B2GP-PLYP-D3(BJ)//ωB97X-D3(BJ) run on gaseous MoCp⁻, septet, anion of: (cyclopentadienyl)molybdenum (remark: the quintet is spin-contaminated, so the true gap may differ much) finished: electronic energy of the quintet relative to the septet = 0.54 eV
PBE0-D3(BJ)//ωB97X-D3(BJ) run on gaseous MnCl, name: manganese monochloride (remark: the quintet is spin-contaminated, so the true gap may differ much) finished: electronic energy of the quintet relative to the septet = 0.66 eV
B2GP-PLYP-D3(BJ)//ωB97X-D3(BJ) run on gaseous MnF, name: manganese monofluoride (remark: the quintet is spin-contaminated, so the true gap may differ much) finished: electronic energy of the quintet relative to the septet = 0.50 eV
B2GP-PLYP-D3(BJ)//ωB97X-D3(BJ) run on gaseous Mn(OAc)2⁻, septet, anion of: bis(acetato)manganese (remark: a ground state's spin is unsure) finished: electronic energy of the quintet relative to the septet = 0.25 eV
B2GP-PLYP-D3(BJ)//ωB97X-D3(BJ) run on gaseous Mo(PMe3), name: (trimethylphosphine)molybdenum (remark: a ground state's spin is unsure) finished: electronic energy of the quintet relative to the septet = 0.19 eV
ωB97M-V//ωB97X-D3(BJ) run on gaseous MnI, name: manganese monoiodide (remark: the quintet is spin-contaminated, so the true gap may differ much) finished: electronic energy of the quintet relative to the septet = 0.22 eV
B2GP-PLYP-D3(BJ)//ωB97X-D3(BJ) run on gaseous MnMe, name: methylmanganese (remark: the quintet is spin-contaminated, so the true gap may differ much; a ground state's spin is unsure) finished: electronic energy of the quintet relative to the septet = 0.12 eV
B2GP-PLYP-D3(BJ)//ωB97X-D3(BJ) run on gaseous Mo(MeCp)⁻, septet, anion of: (methylcyclopentadienyl)molybdenum (remark: the quintet is spin-contaminated, so the true gap may differ much) finished: electronic energy of the quintet relative to the septet = 0.52 eV
PBE0-D3(BJ)//ωB97X-D3(BJ) run on gaseous Cr(acac)⁻, septet, anion of: (acetylacetonato)chromium (remark: the quintet is spin-contaminated, so the true gap may differ much) finished: electronic energy of the quintet relative to the septet = 0.41 eV
PBE0-D3(BJ)//ωB97X-D3(BJ) run on gaseous Mn(O2CH)2⁻, septet, anion of: bis(formato)manganese (remark: a ground state's spin is unsure) finished: electronic energy of the quintet relative to the septet = 0.13 eV
r2SCAN-D4//ωB97X-D3(BJ) run on gaseous Mo(NH3), name: amminemolybdenum (remark: a ground state's spin is unsure) finished: electronic energy of the quintet relative to the septet = 0.67 eV